First-principles data

- Zn4SSeTe2 (P-4m2, #115): Stillinger-Weber (force field) G_Hill 32.82 GPa, isotropic Young's modulus in the Voigt–Reuss–Hill (VRH) scheme 86.87 GPa, elastic stiffness coefficient c11 142.2 GPa, elastic stiffness coefficient c12 52.81 GPa, elastic stiffness coefficient c13 62.54 GPa, elastic stiffness coefficient c33 103.2 GPa
- Na2AgAuTe2 (P-6m2, #187): PET-OMat-S (machine-learned potential) G_Hill 11.21 GPa, isotropic Young's modulus in the Voigt–Reuss–Hill (VRH) scheme 29.76 GPa, elastic stiffness coefficient c11 85.60 GPa, elastic stiffness coefficient c12 50.45 GPa, elastic stiffness coefficient c13 8.99 GPa, elastic stiffness coefficient c33 23.59 GPa
- MgSc2GeO6 (R3, #146), in the unit cell of MgSc2HfO6: MACE-MPA-0 (machine-learned potential) G_Hill 68.26 GPa, isotropic Young's modulus in the Voigt–Reuss–Hill (VRH) scheme 168.0 GPa, elastic stiffness coefficient c11 227.4 GPa, elastic stiffness coefficient c12 81.99 GPa, elastic stiffness coefficient c13 36.15 GPa, elastic stiffness coefficient c33 186.6 GPa
- ScPt3Ge (P4mm), on the lattice of YPt3Ge: DFT (PBEsol) (remark: doubtful) G_Hill 35.46 GPa, Voigt-Reuss-Hill Poisson ratio ν_VRH 0.373, aggregate compressional wave velocity VP 3.702 km/s, shear sound speed (polycrystalline) 1.668 km/s, elastic-constant Debye temperature TD 212.5 K
- Mg2Rh2Ga3 (C2/m, #12): SevenNet-l3i5 (machine-learned potential) (remark: doubtful: it relaxed to a cell whose proportions differ from the given one's by over 8%) G_Hill 18.18 GPa, isotropic Young's modulus in the Voigt–Reuss–Hill (VRH) scheme 51.21 GPa, Voigt-Reuss-Hill Poisson ratio ν_VRH 0.408, aggregate compressional wave velocity VP 4.281 km/s, shear sound speed (polycrystalline) 1.684 km/s, elastic-constant Debye temperature TD 220.3 K
- Ti2Zr2O (P4/mmm, #123), in the unit cell of Hf2Zr2O: SevenNet-0 (machine-learned potential) G_Hill 27.24 GPa, isotropic Young's modulus in the Voigt–Reuss–Hill (VRH) scheme 71.94 GPa, elastic stiffness coefficient c11 187.0 GPa, elastic stiffness coefficient c12 76.67 GPa, elastic stiffness coefficient c13 67.06 GPa, elastic stiffness coefficient c33 47.94 GPa
- InGa6N7 (R3m): PET-OMAD-S+D3(BJ) (machine-learned potential) G_Hill 88.60 GPa, isotropic Young's modulus in the Voigt–Reuss–Hill (VRH) scheme 227.8 GPa, elastic stiffness coefficient c11 316.4 GPa, elastic stiffness coefficient c12 113.9 GPa, elastic stiffness coefficient c13 92.07 GPa, elastic stiffness coefficient c33 363.8 GPa
- TaNi6Si (P4/mmm, #123): PET-OMat-S (machine-learned potential) G_Hill 91.80 GPa, isotropic Young's modulus in the Voigt–Reuss–Hill (VRH) scheme 241.7 GPa, elastic stiffness coefficient c11 312.8 GPa, elastic stiffness coefficient c12 170.0 GPa, elastic stiffness coefficient c13 178.6 GPa, elastic stiffness coefficient c33 294.1 GPa
- MgSc3O (Pm-3m): SevenNet-0 (machine-learned potential) G_Hill 63.81 GPa, isotropic Young's modulus in the Voigt–Reuss–Hill (VRH) scheme 166.8 GPa, elastic stiffness coefficient c11 241.8 GPa, elastic stiffness coefficient c12 95.25 GPa, elastic stiffness coefficient c44 58.17 GPa, Voigt-Reuss-Hill Poisson ratio ν_VRH 0.307
- KCaNb2O6 (Cmmm): SevenNet-0 (machine-learned potential) G_Hill 77.31 GPa, isotropic Young's modulus in the Voigt–Reuss–Hill (VRH) scheme 198.5 GPa, Voigt-Reuss-Hill Poisson ratio ν_VRH 0.284, aggregate compressional wave velocity VP 7.498 km/s, shear sound speed (polycrystalline) 4.119 km/s, elastic-constant Debye temperature TD 579.1 K
- ZrSi3C4 (Amm2, #38): DFT (r2SCAN) G_Hill 92.30 GPa, isotropic Young's modulus in the Voigt–Reuss–Hill (VRH) scheme 238.1 GPa, Voigt-Reuss-Hill Poisson ratio ν_VRH 0.290, aggregate compressional wave velocity VP 8.924 km/s, shear sound speed (polycrystalline) 4.853 km/s
- PtNi2Cd4 (R-3m, #166): SevenNet-l3i5 (machine-learned potential) G_Hill 18.45 GPa, isotropic Young's modulus in the Voigt–Reuss–Hill (VRH) scheme 51.51 GPa, elastic stiffness coefficient c11 103.1 GPa, elastic stiffness coefficient c12 78.14 GPa, elastic stiffness coefficient c13 67.43 GPa, elastic stiffness coefficient c33 110.2 GPa